Simulation summary

crystal; space group; theory; σ_abs/V for a small spherical nanoparticle in water at λ = 400–700 nm [μm²/μm³]; σ_abs/V for a small spherical nanoparticle in water at λ = 700–1350 nm [μm²/μm³]
rhombohedral Ca-Pd-Ga compound Ca3Pd2Ga7; R-3m; r2SCAN; 22; 3.7